First-principles data

Compound, Symmetry, Theory, Result
tetragonal SrAg₂GaSi, I4mm, r2SCAN meta-GGA, volume 21 Å³/atom
monoclinic KBiTiO₄, P2₁/c, r2SCAN meta-GGA, calculated least direct gap with spin-orbit coupling 2.92 eV